- Janus SnSSe, P3m1 chemical order, 50% hetero-pairs: PBE+D3(BJ) relative energy vs. the P3m1 ordering with 20% heteroatomic pairs 2.255 meV atom⁻¹
- ordered NiSi0.25Ge0.75 in P2_1/m, #11, -0.8% biaxial strain parallel to (010): DFT-LDA distance from Ni to its farthest first-shell neighbor 2.755 angstrom, strain along the (010) plane normal 1.036 %